DFT results

We ran HSEsol on the (100) surface of CaRuCoSi2 (I-4m2) (6.0 Å film) and found that its density of electronic states g(E) within roughly 0.2 eV on either side of the Fermi level is 0.444 states/eV per atom.
When the (001) surface of CoPt (I41/amd) (9.4 Å film) is calculated with HSE06 (remark: doubtful: the cells may be in different spin or electronic states, so their differences needn't come from the stated change), the density of electronic states g(E) within roughly 0.2 eV on either side of the Fermi level is 0.372 states/eV per atom, the spin polarization P close to the Fermi level is -56.11 % and the largest on-site spin moment is 2.437 μ_B.
When Ba$_{2}$GaSe (Cmcm) is calculated with vdW-DF-C09, the density of electronic states g(E) within roughly 0.2 eV on either side of the Fermi level is 0.644 states/eV per atom.
We ran HSE06 on CoNi2 (C2/c) and found that its density of electronic states g(E) within roughly 0.2 eV on either side of the Fermi level is 0.301 states/eV per atom, its spin polarization P close to the Fermi level is -31.64 % and its largest on-site spin moment is 2.028 μ_B.
We ran vdW-DF2 on a thin film exposing the (100) face of Ba$_{3}$Al$_{2}$Sn$_{2}$ (thickness ≈ 11 Å, In substituted for the outermost Al) and found that its density of electronic states g(E) within roughly 0.2 eV on either side of the Fermi level is 1.107 states/eV per atom.
We ran HSE06 on a Cu$_{3}$ZnAl$_{2}$(001) slab (Imma) (t$_{film}$ = 12.5 Å) and found that its density of electronic states g(E) within roughly 0.2 eV on either side of the Fermi level is 0.230 states/eV per atom.
When a SrPtZn(100) slab (P4/nmm) (t$_{film}$ = 10.8 Å) is calculated with vdW-DF-cx, the density of electronic states g(E) within roughly 0.2 eV on either side of the Fermi level is 0.377 states/eV per atom.
When Zr$_{2}$RuZn (P4/mmm) is calculated with LDA, the density of electronic states g(E) within roughly 0.2 eV on either side of the Fermi level is 0.534 states/eV per atom.